Calculated properties

Pb$_3$Se$_5$TeZn$_3$ [#156]
functional: r2SCAN-L
V/N: 31.2 Å³ per atom